Relaxed structures from a DFT study of a Si dangling bond (backed by two O and one Si) near the interface of SiO2 on Si0.75Ge0.25(110) strained to Si

They can include metastable forms and reference structures, such as a clean host or a free molecule. Learned potentials proposed many of the starting structures, and made any amorphous part.

A reaction's end (Ge24H9NO73Si128), relaxed in r2SCAN:
235
Lattice="10.8886 0 0 0 11.5491 0 -0.1192 0.8476 31.2664" pbc="T T T"
Si 1.52 4.097 0.54
Si 1.506 0.321 0.614
Si 7.945 2.155 0.626
Si 7.979 6.071 0.627
Si 2.87 6.037 0.68
Si 1.469 7.898 0.65
Si 2.736 9.878 0.697
Si 6.642 0.21 0.847
Si 2.913 2.202 0.76
Si 6.694 4.128 0.83
Si 6.73 8.032 0.838
Si 8.088 9.935 0.803
Si 9.505 2.198 2.447
Si 0.03 4.115 2.448
Si 0.016 0.3 2.499
Si 9.507 6.02 2.458
Ge 0.025 7.947 2.568
Si 9.552 9.922 2.617
Si 4.039 6.048 2.709
Si 3.999 9.902 2.685
Si 5.354 0.247 2.773
Si 4.052 2.18 2.779
Ge 5.411 4.12 2.801
Ge 5.408 7.994 2.786
Si 1.248 0.267 4.535
Si 8.169 2.191 4.455
Si 1.294 4.156 4.482
Si 8.209 6.04 4.485
Si 6.793 0.287 4.606
Ge 2.622 2.196 4.637
Si 6.864 4.125 4.65
Si 2.677 6.044 4.598
Si 1.308 7.94 4.605
Ge 2.653 9.898 4.626
Ge 8.193 9.901 4.595
Si 6.834 7.943 4.664
Si 10.858 0.242 6.501
Si 5.464 0.254 6.547
Ge 9.474 2.167 6.468
Ge -0.013 4.148 6.484
Si 5.477 4.14 6.547
Si 4.088 6.039 6.499
Si 9.503 6.084 6.457
Si -0.02 7.976 6.543
Ge 4.083 2.204 6.582
Si 5.441 7.968 6.562
Si 4.088 9.895 6.551
Si 9.519 9.887 6.574
Ge 8.129 6.058 8.415
Ge 1.35 0.264 8.463
Si 6.797 0.262 8.474
Si 2.706 2.217 8.521
Si 8.132 2.186 8.455
Si 1.34 4.104 8.469
Si 6.78 4.098 8.485
Ge 2.723 6.047 8.466
Si 1.342 7.992 8.469
Si 6.755 8.002 8.516
Si 2.742 9.87 8.488
Si 8.152 9.895 8.492
Si 9.494 2.185 10.38
Si -0.007 4.084 10.397
Si 4.082 6.082 10.422
Ge 9.547 6.058 10.391
Si 0.022 8.014 10.423
Si 9.519 9.896 10.411
Si -0.029 11.816 10.43
Ge 5.409 11.811 10.424
Si 4.016 2.198 10.454
Ge 5.42 4.12 10.45
Si 5.435 7.984 10.469
Si 4.04 9.859 10.455
Si 8.136 2.19 12.306
Si 1.326 4.101 12.338
Ge 2.686 6.062 12.347
Si 2.683 2.185 12.384
Si 6.784 4.091 12.406
Ge 8.136 6.048 12.376
Si 1.312 8.014 12.399
Si 6.749 7.989 12.428
Si 2.712 9.894 12.403
Ge 8.167 9.895 12.386
Si 1.349 11.801 12.352
Si 6.78 11.83 12.376
Ge 9.529 2.217 14.231
Si 4.061 2.172 14.291
Si 5.433 4.071 14.331
Si 0.013 4.154 14.281
Ge 4.104 6.064 14.332
Si 9.526 6.057 14.301
Si -0.031 7.971 14.343
Ge 0.017 11.778 14.342
Si 5.419 11.821 14.288
Si 5.434 8.029 14.39
Si 4.034 9.912 14.372
Si 9.489 9.86 14.381
Si 1.456 4.101 16.141
Si 2.778 2.172 16.245
Ge 8.218 2.19 16.249
Ge 8.089 6.048 16.205
Si 6.772 11.829 16.2
Si 6.75 4.085 16.271
Si 2.732 6.033 16.268
Si 2.69 9.907 16.345
Si 8.085 9.906 16.274
Si 1.36 11.849 16.327
Ge 1.289 7.96 16.357
Si 6.699 8.012 16.39
Si 0.198 4.188 18.066
Si 9.52 5.931 18.073
Si 5.433 11.786 18.111
Si 4.113 2.176 18.191
Si 9.68 2.315 18.162
Si 5.454 4.097 18.247
Si 4.046 5.982 18.209
Si 9.409 9.99 18.199
Si 10.653 7.978 18.258
Si 4 9.971 18.315
Si -0.01 11.806 18.263
Si 5.287 7.949 18.362
H 3.198 2.134 19.371
O 8.621 2.734 19.354
O 8.599 5.487 19.373
O 6.389 11.659 19.433
O 1.07 4.31 19.478
O 6.389 4.089 19.616
O 3.114 5.979 19.567
O 8.572 10.19 19.615
O 0.861 11.562 19.648
O 3.192 10.342 19.718
O 6.078 7.72 19.81
Si 7.973 4.099 19.944
Si 1.923 5.316 20.427
Si 7.388 10.92 20.45
Si 0.342 7.924 20.518
Si 1.843 10.649 20.569
O 1.007 6.518 20.999
O 1.23 9.207 20.962
H 9.926 8.022 21.208
Si 6.095 8.238 21.34
O 6.685 9.746 21.321
O 7.878 12.102 21.423
O 8.326 4.065 21.497
O 2.512 4.502 21.676
H 10.354 11.426 21.949
O 2.035 11.466 21.945
O 4.613 8.303 22.013
H 9.752 9.917 22.024
O 6.931 7.227 22.314
O 3.113 2.12 22.633
O 4.962 4.022 22.614
N 9.9 10.761 22.561
Si 3.372 3.712 22.765
Si 8.762 4.597 22.941
Si 7.682 0.874 22.995
O 9.152 6.176 22.975
O 6.497 1.981 23.091
Si 2.091 0.99 23.158
H 10.556 10.519 23.295
O 10.069 3.823 23.476
Si 8.052 7.243 23.503
O 0.668 1.662 23.568
Si 6.087 3.424 23.64
Si 4.448 8.385 23.625
O 8.405 8.813 23.716
O 8.937 1.513 23.758
O 7.412 4.343 23.82
O 7.08 11.169 23.782
O 3.205 9.318 24.024
Si 10.228 2.36 24.163
O 4.121 6.901 24.218
O 2.932 4.09 24.288
O 5.821 8.966 24.268
Si 7.251 9.727 24.425
O 2.623 11.793 24.498
O 0.78 10.031 24.919
Si 2.379 10.282 25.027
O 5.354 3.357 25.095
O 7.797 6.784 25.058
H 0.389 9.174 25.108
Si 3.89 3.846 25.584
Si 3.601 6.738 25.749
O 10.192 2.551 25.782
O 1.996 7.006 25.838
O 7.601 9.941 25.992
O 10.284 7.163 26.113
O 3.969 5.279 26.341
Si 8.81 6.463 26.283
O 9.104 4.876 26.351
H 6.667 0.728 26.484
O 3.261 2.711 26.529
O 4.369 7.879 26.585
O 2.867 10.058 26.557
Si 0.8 7.032 26.923
Si 9.498 3.429 26.955
Si 6.774 10.915 27.006
O 5.317 10.292 27.224
Si 4.079 9.294 27.311
O 8.157 2.787 27.613
O 8.148 7.039 27.636
O 1.393 1.307 27.791
O 0.894 5.74 27.859
O 0.994 8.296 27.898
Si 2.663 2.286 27.954
O 10.495 3.572 28.227
O 7.485 10.921 28.459
O 9.882 12.041 28.544
O 2.19 3.626 28.74
O 9.678 9.441 28.714
O 3.757 1.483 28.841
Si 0.808 4.462 28.825
O 7.395 4.944 28.912
O 3.855 8.882 28.864
Si 7.475 3.345 28.976
Si 7.435 6.544 28.99
Si 0.554 12.127 28.959
O 5.952 2.829 29.063
O 5.928 7.139 29.08
Si 0.35 9.185 29.066
O 1.117 10.613 29.129
Si 8.942 10.835 29.097
Si 4.822 2.059 29.911
Si 4.778 7.983 29.855
O 8.325 2.906 30.3
O 8.329 6.973 30.287
O 0.675 1.335 30.389
O 0.562 4.89 30.366
O 0.472 8.516 30.53
O 3.8 6.972 30.661
O 8.884 10.925 30.705
O 5.534 0.897 30.779
H 3.564 10.741 30.826
O 4.022 3.049 30.912
O 5.531 8.999 30.859
H 5.603 5.026 30.977

A reaction's end (Ge24H9NO73Si128), relaxed in r2SCAN:
235
Lattice="10.8886 0 0 0 11.5491 0 -0.1192 0.8476 31.2664" pbc="T T T"
Si 1.495 0.311 0.614
Si 7.938 2.149 0.622
Si 1.502 4.08 0.55
Si 7.97 6.067 0.618
Si 1.464 7.886 0.638
Si 2.857 6.019 0.682
Si 2.727 9.87 0.69
Si 6.634 0.206 0.846
Si 2.902 2.193 0.769
Si 6.689 4.123 0.827
Si 6.713 8.023 0.83
Si 8.075 9.925 0.806
Si 9.5 2.193 2.445
Si 0.01 0.295 2.5
Si 0.02 4.112 2.456
Si 9.501 6.018 2.452
Ge 0.022 7.943 2.561
Si 9.545 9.916 2.616
Si 4.032 6.04 2.709
Si 3.993 9.896 2.68
Si 5.353 0.24 2.775
Si 4.052 2.174 2.78
Ge 5.409 4.116 2.8
Ge 5.4 7.987 2.784
Si 1.249 0.266 4.533
Si 8.168 2.189 4.454
Si 1.294 4.155 4.484
Si 8.209 6.04 4.482
Si 6.793 0.284 4.607
Ge 2.622 2.195 4.638
Si 6.865 4.125 4.647
Si 2.676 6.042 4.601
Si 1.308 7.939 4.602
Ge 2.654 9.897 4.625
Ge 8.193 9.899 4.597
Si 6.832 7.942 4.661
Si -0.026 0.244 6.499
Si 5.47 0.256 6.55
Ge 9.478 2.169 6.466
Ge -0.01 4.15 6.486
Si 5.482 4.144 6.546
Si 4.092 6.042 6.499
Si 9.508 6.088 6.453
Si -0.013 7.979 6.544
Ge 4.089 2.207 6.579
Si 5.446 7.971 6.562
Si 4.093 9.898 6.551
Si 9.525 9.889 6.571
Ge 8.14 6.066 8.413
Ge 1.359 0.27 8.459
Si 6.807 0.268 8.476
Si 2.717 2.224 8.519
Si 8.141 2.192 8.454
Si 1.349 4.11 8.468
Si 6.792 4.106 8.481
Ge 2.732 6.053 8.468
Si 1.352 7.998 8.472
Si 6.766 8.009 8.514
Si 2.752 9.877 8.491
Si 8.163 9.9 8.489
Si 4.033 2.209 10.449
Si 9.507 2.194 10.379
Si 0.007 4.094 10.398
Ge 5.437 4.132 10.447
Si 4.098 6.093 10.42
Ge 9.563 6.071 10.388
Si 0.04 8.025 10.434
Si 9.533 9.904 10.405
Si -0.016 11.825 10.426
Ge 5.425 11.821 10.43
Si 5.45 7.994 10.469
Si 4.055 9.869 10.457
Si 8.151 2.203 12.307
Si 1.35 4.118 12.333
Ge 2.709 6.078 12.347
Si 1.37 11.813 12.342
Si 2.703 2.198 12.377
Si 6.804 4.109 12.401
Ge 8.159 6.067 12.375
Si 1.336 8.029 12.413
Si 6.762 8 12.429
Si 2.736 9.91 12.411
Ge 8.183 9.904 12.378
Si 6.798 11.84 12.384
Ge 9.565 2.24 14.217
Si 4.09 2.186 14.277
Si 5.454 4.09 14.324
Si 0.038 4.176 14.272
Ge 4.115 6.08 14.341
Si 9.557 6.086 14.297
Ge 0.037 11.79 14.325
Si 5.449 11.837 14.309
Si 0.01 7.994 14.372
Si 5.45 8.042 14.397
Si 4.057 9.928 14.389
Si 9.515 9.868 14.362
Si 1.47 4.102 16.135
Si 2.799 2.181 16.219
Ge 8.279 2.23 16.243
Si 6.788 4.11 16.25
Ge 8.111 6.082 16.19
Si 8.112 9.917 16.248
Si 6.853 11.874 16.195
Si 2.724 6.046 16.27
Si 1.387 11.86 16.299
Ge 1.301 7.989 16.427
Si 6.707 8.037 16.402
Si 2.732 9.934 16.379
Si 0.214 4.176 18.062
Si 9.54 5.908 18.053
Si 5.56 11.881 18.122
Si 4.142 2.201 18.15
Si 9.714 2.293 18.183
Si 5.471 4.117 18.202
Si 4.045 5.991 18.194
Si 9.435 9.991 18.162
Si 0.035 11.789 18.235
Si 10.634 7.969 18.339
Si 4.116 10.091 18.314
Si 5.248 7.976 18.363
H 3.244 2.166 19.343
O 8.602 5.379 19.302
O 8.652 2.655 19.397
O 1.061 4.338 19.481
O 8.562 10.232 19.547
O 6.455 11.82 19.51
O 6.388 4.021 19.579
O 3.15 5.939 19.575
O 0.928 11.505 19.593
O 3.438 10.707 19.711
O 5.95 7.655 19.835
H 8.201 7.666 19.829
Si 7.966 4.031 19.923
Si 1.933 5.324 20.431
H 8.65 7.741 20.413
Si 7.411 10.919 20.441
Si 2.014 10.695 20.489
Si 0.54 8.027 20.558
O 1.753 9.107 20.609
O 1.06 6.552 21.013
O 6.632 9.74 21.233
Si 6.052 8.231 21.337
O 8.248 4.074 21.489
H 9.787 9.393 21.503
O 8.071 11.891 21.55
O 2.475 4.476 21.68
N 10.243 8.511 21.695
O 1.949 11.389 21.946
O 4.588 8.311 22.038
O 6.916 7.256 22.324
O 3.068 2.061 22.58
O 4.921 3.958 22.581
H 10.603 8.555 22.643
Si 3.33 3.65 22.742
Si 8.693 4.578 22.938
Si 7.662 0.822 23.038
O 6.567 1.997 23.009
O 9.127 6.141 22.992
Si 2.051 0.936 23.138
O 9.941 3.702 23.453
Si 8.073 7.282 23.475
O 0.66 1.643 23.584
Si 6.055 3.4 23.606
Si 4.398 8.357 23.643
O 8.353 8.878 23.718
O 8.984 1.266 23.827
O 7.341 4.355 23.824
O 6.961 11.158 23.808
O 3.13 9.258 24.03
Si 10.19 2.272 24.174
O 4.093 6.862 24.217
O 2.906 4.014 24.273
O 5.752 8.945 24.323
Si 7.168 9.718 24.467
O 2.622 11.751 24.468
O 0.723 10.05 24.885
O 7.805 6.828 25.037
Si 2.326 10.255 25.02
O 5.32 3.254 25.052
H 0.25 9.353 25.344
Si 3.873 3.78 25.562
Si 3.583 6.682 25.749
O 10.149 2.526 25.783
O 1.977 6.925 25.851
O 7.552 9.952 26.019
O 10.27 7.154 26.112
O 9.075 4.87 26.325
O 3.982 5.218 26.308
Si 8.791 6.461 26.267
H 6.589 0.719 26.546
O 3.247 2.666 26.53
O 2.825 10.022 26.548
O 4.325 7.833 26.595
Si 9.466 3.425 26.945
Si 0.78 7.015 26.928
Si 6.717 10.902 27.05
Si 4.029 9.253 27.315
O 5.27 10.252 27.254
O 8.125 2.785 27.605
O 8.123 7.027 27.622
O 1.361 1.3 27.796
O 0.844 5.761 27.914
O 0.976 8.312 27.862
Si 2.636 2.272 27.958
O 10.466 3.571 28.214
O 7.452 10.898 28.491
O 9.852 12.029 28.548
O 2.163 3.626 28.72
O 9.661 9.428 28.708
Si 0.775 4.451 28.835
O 3.725 1.476 28.857
O 7.374 4.938 28.909
O 3.807 8.843 28.869
Si 7.449 3.339 28.972
Si 7.416 6.537 28.982
Si 0.525 12.12 28.965
O 5.926 2.822 29.058
O 5.909 7.133 29.072
Si 0.337 9.176 29.055
O 1.093 10.608 29.129
Si 8.921 10.817 29.105
Si 4.8 2.058 29.915
Si 4.755 7.963 29.855
O 8.304 2.897 30.291
O 8.313 6.97 30.275
O 0.652 1.329 30.393
O 0.533 4.846 30.385
O 0.474 8.494 30.511
O 3.794 6.942 30.669
O 8.883 10.903 30.714
O 5.517 0.899 30.783
H 3.554 10.739 30.818
O 4.004 3.054 30.912
O 5.508 8.987 30.854
H 5.598 5.016 30.975

A reaction's end (Ge24H9NO73Si128), relaxed in HSE06:
235
Lattice="10.8886 0 0 0 11.5491 0 -0.1192 0.8476 31.2664" pbc="T T T"
Si 1.509 0.318 0.641
Si 7.941 2.161 0.649
Si 1.517 4.092 0.555
Si 7.972 6.073 0.639
Si 2.865 6.036 0.689
Si 1.469 7.899 0.664
Si 2.735 9.876 0.723
Si 2.911 2.201 0.783
Si 6.69 4.132 0.849
Si 8.072 9.939 0.811
Si 6.633 0.219 0.865
Si 6.72 8.031 0.85
Si 0.009 0.301 2.513
Si 9.502 2.2 2.465
Si 0.023 4.118 2.458
Si 9.5 6.019 2.468
Ge 0.017 7.947 2.577
Si 9.545 9.924 2.62
Si 4.032 6.047 2.719
Si 3.996 9.903 2.706
Si 5.35 0.247 2.79
Si 4.053 2.18 2.795
Ge 5.408 4.123 2.821
Ge 5.4 7.993 2.801
Si 1.239 0.267 4.545
Si 8.164 2.191 4.465
Si 1.288 4.16 4.487
Si 8.207 6.04 4.493
Si 6.79 0.288 4.616
Ge 2.613 2.197 4.646
Si 2.671 6.045 4.605
Si 1.303 7.94 4.614
Ge 2.647 9.899 4.641
Ge 8.189 9.902 4.601
Si 6.865 4.128 4.664
Si 6.832 7.941 4.675
Si 10.852 0.24 6.507
Ge 9.47 2.166 6.475
Ge -0.018 4.149 6.489
Si 4.087 6.04 6.5
Si 9.5 6.087 6.46
Si -0.024 7.977 6.547
Si 5.462 0.254 6.554
Ge 4.081 2.205 6.587
Si 5.474 4.143 6.553
Si 5.438 7.968 6.568
Si 4.088 9.895 6.561
Si 9.516 9.886 6.578
Ge 8.124 6.06 8.414
Ge 1.349 0.264 8.464
Si 6.796 0.262 8.477
Si 2.703 2.219 8.523
Si 8.127 2.187 8.458
Si 1.338 4.104 8.472
Si 6.777 4.098 8.487
Ge 2.72 6.049 8.466
Si 1.34 7.995 8.468
Si 6.751 8.005 8.519
Si 2.742 9.869 8.492
Si 8.149 9.895 8.492
Si 9.492 2.185 10.378
Si -0.009 4.082 10.396
Ge 5.416 4.121 10.449
Si 4.081 6.086 10.42
Ge 9.547 6.06 10.387
Si 0.021 8.019 10.42
Si 9.516 9.897 10.406
Si -0.033 11.817 10.428
Ge 5.405 11.811 10.424
Si 4.011 2.199 10.453
Si 5.433 7.986 10.47
Si 4.037 9.857 10.456
Si 8.133 2.191 12.299
Si 1.324 4.101 12.333
Ge 2.681 6.065 12.341
Si 1.348 11.8 12.344
Si 2.678 2.185 12.378
Si 6.782 4.091 12.4
Ge 8.134 6.05 12.37
Si 1.309 8.02 12.392
Si 6.745 7.991 12.426
Si 2.71 9.896 12.399
Ge 8.165 9.897 12.38
Si 6.778 11.833 12.374
Ge 9.531 2.219 14.221
Si 4.059 2.171 14.279
Si 5.428 4.07 14.318
Si 0.014 4.157 14.273
Ge 4.104 6.067 14.323
Si 9.529 6.061 14.29
Si -0.031 7.974 14.333
Ge 0.017 11.778 14.331
Si 5.417 11.823 14.283
Si 5.433 8.034 14.386
Si 4.033 9.915 14.364
Si 9.488 9.859 14.372
Si 1.46 4.102 16.128
Si 2.779 2.174 16.23
Ge 8.216 2.192 16.237
Si 6.751 4.086 16.248
Ge 8.084 6.054 16.186
Si 6.771 11.83 16.192
Si 2.732 6.035 16.259
Ge 1.287 7.963 16.347
Si 2.689 9.911 16.333
Si 8.081 9.908 16.26
Si 1.363 11.851 16.312
Si 6.695 8.018 16.385
Si 9.686 2.322 18.144
Si 0.201 4.194 18.051
Si 9.519 5.933 18.051
Si 5.432 11.786 18.103
Si 4.12 2.178 18.168
Si 5.462 4.096 18.218
Si 4.051 5.976 18.193
Si 10.643 7.982 18.241
Si 9.404 9.997 18.181
Si -0.011 11.812 18.242
Si 3.995 9.976 18.304
Si 5.278 7.95 18.357
H 3.207 2.148 19.348
O 8.639 2.738 19.343
O 8.602 5.484 19.348
O 6.378 11.658 19.43
O 1.066 4.321 19.463
O 6.401 4.082 19.58
O 3.13 5.952 19.553
O 8.563 10.201 19.59
O 0.86 11.577 19.623
O 3.182 10.354 19.7
O 6.055 7.72 19.809
Si 7.979 4.099 19.921
Si 1.927 5.317 20.411
Si 7.383 10.917 20.436
Si 0.343 7.93 20.496
Si 1.834 10.663 20.546
O 1.216 9.223 20.927
O 1.028 6.534 20.968
H 9.934 8.014 21.198
Si 6.088 8.237 21.337
O 6.688 9.737 21.301
O 7.876 12.089 21.417
O 8.319 4.075 21.474
O 2.498 4.508 21.67
O 2.006 11.473 21.928
O 4.613 8.31 22.016
H 10.35 11.402 21.988
H 9.754 9.893 22.072
O 6.921 7.229 22.315
O 3.074 2.121 22.612
O 4.941 3.995 22.597
N 9.882 10.746 22.595
Si 3.351 3.705 22.753
Si 8.738 4.592 22.925
Si 7.675 0.856 22.988
O 9.131 6.168 22.97
Si 2.062 0.99 23.145
O 6.494 1.967 23.078
H 10.515 10.523 23.353
O 10.034 3.809 23.468
Si 8.038 7.235 23.507
O 0.644 1.661 23.571
Si 6.069 3.406 23.62
Si 4.442 8.389 23.626
O 8.39 8.802 23.719
O 8.919 1.495 23.767
O 7.383 4.339 23.79
O 7.057 11.155 23.766
O 3.209 9.333 24.019
Si 10.203 2.354 24.164
O 4.093 6.913 24.216
O 2.924 4.08 24.277
O 5.817 8.953 24.275
Si 7.24 9.722 24.421
O 2.608 11.799 24.479
O 0.79 10.027 24.93
Si 2.386 10.292 25.023
O 5.34 3.339 25.075
O 7.8 6.775 25.062
H 0.41 9.174 25.14
Si 3.884 3.839 25.569
Si 3.587 6.734 25.747
O 10.167 2.554 25.781
O 1.984 6.989 25.856
O 7.601 9.953 25.979
O 10.277 7.151 26.137
O 3.972 5.274 26.317
Si 8.801 6.457 26.295
O 9.087 4.873 26.363
H 6.644 0.726 26.481
O 3.255 2.716 26.526
O 2.892 10.07 26.547
O 4.352 7.87 26.586
Si 0.792 7.033 26.944
Si 9.492 3.431 26.964
Si 6.777 10.916 27.001
O 5.335 10.269 27.235
Si 4.086 9.288 27.311
O 8.162 2.791 27.644
O 8.133 7.033 27.644
O 1.405 1.31 27.818
O 0.889 5.763 27.903
O 0.987 8.312 27.897
Si 2.67 2.298 27.957
O 10.505 3.582 28.218
O 7.506 10.933 28.441
O 9.898 12.043 28.571
O 2.194 3.64 28.732
O 9.686 9.45 28.738
O 3.773 1.51 28.841
Si 0.81 4.465 28.836
O 7.399 4.948 28.936
O 3.862 8.877 28.863
Si 7.483 3.353 29.005
Si 7.429 6.545 29.005
Si 0.569 12.127 28.983
O 5.962 2.842 29.098
O 5.922 7.131 29.095
Si 0.357 9.192 29.077
O 1.127 10.614 29.144
Si 8.947 10.842 29.106
Si 4.821 2.075 29.928
Si 4.773 7.98 29.863
O 8.329 2.921 30.329
O 8.317 6.978 30.302
O 0.69 1.325 30.413
O 0.567 4.867 30.382
O 0.488 8.521 30.537
O 3.789 6.978 30.67
O 8.853 10.929 30.71
O 5.523 0.914 30.801
O 4.008 3.054 30.926
O 5.526 8.989 30.87
H 3.566 10.743 30.856
H 5.597 5.023 31

A reaction's end (Ge24H9NO73Si128), relaxed in HSE06:
235
Lattice="10.8886 0 0 0 11.5491 0 -0.1192 0.8476 31.2664" pbc="T T T"
Si 1.496 0.309 0.64
Si 7.935 2.156 0.645
Si 1.502 4.079 0.559
Si 7.964 6.07 0.63
Si 2.854 6.022 0.688
Si 1.462 7.889 0.655
Si 2.726 9.869 0.718
Si 2.9 2.193 0.787
Si 6.685 4.127 0.846
Si 6.706 8.023 0.844
Si 8.061 9.93 0.816
Si 6.627 0.215 0.864
Si 0.003 0.297 2.514
Si 9.497 2.196 2.462
Si 0.015 4.115 2.462
Si 9.494 6.018 2.462
Ge 0.014 7.945 2.574
Si 9.539 9.92 2.62
Si 4.025 6.041 2.717
Si 3.991 9.899 2.7
Si 5.348 0.242 2.791
Si 4.052 2.176 2.793
Ge 5.405 4.12 2.818
Ge 5.394 7.987 2.799
Si 1.24 0.267 4.542
Si 8.163 2.191 4.463
Si 1.288 4.16 4.487
Si 8.207 6.042 4.49
Si 6.79 0.287 4.617
Ge 2.614 2.197 4.645
Si 2.671 6.045 4.606
Si 1.303 7.94 4.612
Ge 2.648 9.899 4.64
Ge 8.19 9.901 4.602
Si 6.866 4.128 4.661
Si 6.831 7.941 4.671
Si 10.858 0.243 6.505
Ge 9.474 2.169 6.472
Ge -0.014 4.152 6.49
Si 4.091 6.044 6.499
Si 9.506 6.091 6.456
Si -0.018 7.981 6.55
Si 5.468 0.257 6.556
Ge 4.087 2.209 6.583
Si 5.48 4.147 6.552
Si 5.442 7.972 6.567
Si 4.093 9.899 6.56
Si 9.522 9.889 6.576
Ge 8.136 6.068 8.413
Ge 1.358 0.271 8.461
Si 6.806 0.269 8.478
Si 2.713 2.226 8.521
Si 8.137 2.194 8.457
Si 1.347 4.111 8.47
Si 6.788 4.106 8.483
Ge 2.729 6.056 8.467
Si 1.35 8.002 8.473
Si 6.761 8.013 8.516
Si 2.752 9.877 8.494
Si 8.159 9.902 8.49
Si 4.028 2.21 10.448
Si 9.504 2.195 10.377
Si 0.004 4.093 10.396
Ge 5.432 4.134 10.446
Si 4.097 6.098 10.417
Ge 9.564 6.073 10.384
Si 0.038 8.031 10.43
Si 9.53 9.906 10.402
Si -0.02 11.827 10.424
Ge 5.421 11.821 10.429
Si 5.448 7.996 10.469
Si 4.053 9.867 10.457
Si 8.148 2.205 12.3
Si 1.348 4.119 12.327
Ge 2.704 6.082 12.341
Si 1.369 11.812 12.335
Si 2.697 2.199 12.371
Si 6.803 4.11 12.396
Ge 8.157 6.069 12.37
Si 1.333 8.035 12.407
Si 6.759 8.002 12.426
Si 2.734 9.911 12.406
Ge 8.181 9.906 12.374
Si 6.796 11.844 12.381
Ge 9.567 2.242 14.206
Si 4.088 2.186 14.265
Si 5.449 4.09 14.311
Si 0.039 4.18 14.264
Ge 4.114 6.083 14.332
Si 9.559 6.089 14.288
Ge 0.036 11.789 14.316
Si 5.446 11.839 14.3
Si 0.009 7.996 14.363
Si 5.448 8.048 14.39
Si 4.055 9.932 14.378
Si 9.512 9.868 14.358
Si 1.476 4.105 16.122
Si 2.802 2.184 16.205
Ge 8.276 2.232 16.229
Si 6.788 4.111 16.227
Ge 8.107 6.087 16.176
Si 8.107 9.919 16.24
Si 6.849 11.874 16.183
Si 2.725 6.05 16.262
Si 1.391 11.863 16.285
Ge 1.297 7.992 16.417
Si 6.703 8.042 16.394
Si 2.729 9.937 16.363
Si 0.219 4.183 18.046
Si 9.541 5.911 18.037
Si 4.149 2.202 18.13
Si 5.555 11.876 18.108
Si 9.718 2.302 18.164
Si 5.479 4.115 18.176
Si 4.053 5.986 18.18
Si 9.432 10.002 18.152
Si 0.034 11.8 18.214
Si 10.624 7.975 18.323
Si 4.106 10.092 18.299
Si 5.243 7.979 18.356
H 3.253 2.175 19.321
O 8.614 5.379 19.289
O 8.668 2.662 19.384
O 6.402 4.02 19.543
O 1.063 4.342 19.463
O 8.571 10.253 19.54
O 6.449 11.808 19.493
O 3.167 5.912 19.562
O 0.923 11.528 19.573
O 3.419 10.708 19.687
O 5.948 7.668 19.825
H 8.21 7.681 19.789
Si 7.974 4.033 19.904
Si 1.94 5.32 20.413
H 8.663 7.739 20.375
Si 7.41 10.923 20.429
Si 0.536 8.027 20.538
Si 1.998 10.709 20.468
O 1.726 9.127 20.584
O 1.079 6.561 20.979
O 6.643 9.738 21.217
Si 6.063 8.233 21.329
O 8.239 4.075 21.47
H 9.783 9.366 21.502
O 8.05 11.901 21.541
O 2.465 4.481 21.674
N 10.242 8.485 21.684
O 1.927 11.396 21.928
O 4.605 8.309 22.039
O 6.93 7.26 22.312
O 3.026 2.064 22.564
O 4.9 3.933 22.572
H 10.604 8.518 22.63
Si 3.308 3.645 22.734
Si 8.672 4.566 22.924
Si 7.646 0.81 23.035
O 6.551 1.982 23.024
O 9.117 6.123 22.99
Si 2.022 0.934 23.126
O 9.907 3.68 23.446
Si 8.074 7.271 23.474
O 0.632 1.629 23.586
Si 6.035 3.389 23.6
Si 4.411 8.355 23.642
O 8.363 8.863 23.718
O 8.965 1.245 23.831
O 7.315 4.352 23.798
O 6.953 11.134 23.789
O 3.16 9.277 24.024
Si 10.164 2.258 24.175
O 4.073 6.87 24.216
O 2.894 4.008 24.266
O 5.771 8.918 24.324
O 2.61 11.754 24.449
Si 7.177 9.704 24.46
O 0.745 10.03 24.878
O 5.305 3.256 25.047
O 7.816 6.821 25.037
Si 2.341 10.259 25.011
H 0.278 9.346 25.356
Si 3.86 3.781 25.554
Si 3.57 6.686 25.747
O 10.122 2.523 25.782
O 1.968 6.927 25.864
O 7.566 9.958 26.004
O 10.266 7.141 26.138
O 9.061 4.865 26.334
O 3.97 5.219 26.293
Si 8.787 6.455 26.278
H 6.593 0.719 26.534
O 3.235 2.673 26.529
O 2.847 10.03 26.537
O 4.318 7.83 26.594
Si 0.778 7.017 26.947
Si 9.461 3.426 26.952
Si 6.73 10.902 27.036
O 5.29 10.243 27.239
Si 4.043 9.254 27.308
O 8.132 2.79 27.636
O 8.11 7.018 27.629
O 1.374 1.299 27.824
O 0.857 5.773 27.94
O 0.97 8.318 27.873
Si 2.643 2.28 27.963
O 10.479 3.583 28.202
O 7.47 10.902 28.47
O 9.866 12.027 28.574
O 2.168 3.632 28.72
O 9.668 9.433 28.732
Si 0.783 4.454 28.841
O 3.744 1.497 28.854
O 7.375 4.942 28.933
O 3.828 8.852 28.864
Si 7.457 3.347 29.001
Si 7.412 6.538 28.995
Si 0.537 12.116 28.989
O 5.937 2.832 29.091
O 5.906 7.129 29.087
Si 0.342 9.18 29.071
O 1.102 10.606 29.145
Si 8.924 10.82 29.114
Si 4.801 2.07 29.931
Si 4.755 7.967 29.861
O 8.309 2.913 30.32
O 8.303 6.974 30.289
O 0.663 1.316 30.418
O 0.542 4.834 30.393
O 0.483 8.502 30.526
O 3.782 6.958 30.672
O 8.851 10.906 30.717
O 5.509 0.913 30.805
H 3.555 10.741 30.848
O 3.992 3.055 30.924
O 5.507 8.981 30.866
H 5.59 5.015 30.998
